Calculated properties

- Rh3Zn2Al (Cmmm, no. 65), (010) slab, d_slab = 12.6 Å: r²SCAN electron work function 4.84 eV
- Zr4PtGa (I422, no. 97), (100) slab, d_slab = 13.3 Å: r²SCAN+SOC electron work function 3.20 eV
- Ta4CoAl (P4/mcc, no. 124), (101) slab, d_slab = 7.8 Å: r²SCAN electron work function 4.34 eV
- YAuCuSi2, film, in (100) orientation,, ~10 Å thick, outermost Au replaced by Pd: GGA-PBEsol electron work function 4.32 eV
- B19 MoRh, (001) slab, d_slab = 19.1 Å: HISS electron work function 4.78 eV
- Zr4Ru (I4/m, no. 87), (101) slab, d_slab = 12.1 Å: GGA-PBEsol electron work function 3.30 eV
- YZrP2 (R-3m, no. 166), (10-10) slab, d_slab = 8.8 Å: HSE electron work function 3.86 eV
- Hf2AlN MAX phase, (10-10) slab, d_slab = 13.7 Å: GGA-PBEsol electron work function 3.89 eV
- CoNi4Al5 (C2/m, no. 12), (110) slab, d_slab = 7.6 Å: GGA-PBEsol electron work function 4.57 eV
- Ti2CrZn (P4/mmm, no. 123), (110) slab, d_slab = 4.3 Å: r²SCAN+rVV10 electron work function 4.30 eV
- TaVWSi6 (Fmm2), (010) surface, 7.9 Å film: r²SCAN electron work function 4.33 eV
- Zr3RhPd2Al3 (P-62m, no. 189), (10-10) slab, d_slab = 12.4 Å: HSE electron work function 3.68 eV
- MgTiZn (P4/nmm, no. 129), (001) slab, d_slab = 10.3 Å: HSE electron work function 3.70 eV
- PdNiSb (F-43m, no. 216), (110) slab, d_slab = 10.4 Å: r²SCAN electron work function 4.72 eV
- AgIn4 (I4/m), (001) surface, 9.8 Å film: r²SCAN (remark: doubtful: the cells may differ in a second way, such as a distortion that only some of them made, so their differences needn't come from the stated change) electron work function 4.01 eV
- Sc3NiZn2 (P4/mmm, no. 123), (110) slab, d_slab = 4.6 Å: GGA-PBEsol electron work function 3.51 eV
- Mg2Pt3Al (Cmmm, no. 65), (010) slab, d_slab = 18.5 Å: v2-sregTM electron work function 4.56 eV
- CaRh2GaGe (I4mm, no. 107), (100) slab, d_slab = 10.4 Å: HSE electron work function 4.00 eV
- MgLa2P2, film, in (100) orientation,, ~12 Å thick, indexed on the ordered crystal's axes, outermost La replaced by Sc: r²SCAN electron work function 3.35 eV
- Fe2RhAu (I4/mmm, no. 139), (100) slab, d_slab = 3.8 Å: GGA-PBEsol electron work function 4.81 eV
- RuCuAl4, film, in (100) orientation,, slab thickness of about 12 Å: HISS electron work function 4.33 eV
- Ca6PdAu5 (Cmmm, no. 65), (010) slab, d_slab = 15.1 Å: r²SCAN electron work function 2.86 eV
- SrRuIrSi2 (I-4m2, no. 119), (100) slab, d_slab = 10.4 Å: r²SCAN electron work function 3.96 eV
- V5Mo (C2/m, no. 12), (100) slab, d_slab = 11.0 Å: optB88-vdW electron work function 3.96 eV
- Zr8Au (I4/mmm, no. 139), (001) slab, d_slab = 6.3 Å: HSEsol electron work function 3.78 eV
- AgCu (P4/nmm), (100) surface, 4.3 Å film: GGA-PBEsol electron work function 4.33 eV
- CaAs2 (Pnma, no. 62), (001) slab, d_slab = 20.7 Å: mBEEF (remark: doubtful) electron work function 3.64 eV
- CeRuSn (C2/m, no. 12), (001) slab, d_slab = 14.4 Å: r²SCAN+rVV10 electron work function 4.20 eV
- Zr4GeC2As, film, in (11-20) orientation,, ~8 Å thick, outermost Zr replaced by Hf: HSE electron work function 3.69 eV
- Sc2NO (C2/c, no. 15), (001) slab, d_slab = 8.9 Å: r²SCAN+D3(BJ) electron work function 1.68 eV
- VP2S6 (R3, no. 146), free-standing 2D crystal, 2 monolayers: LDA electron work function 5.90 eV
- Rb2PtTe2 (Immm, no. 71), (100) slab, d_slab = 6.0 Å: GGA-PBEsol electron work function 3.42 eV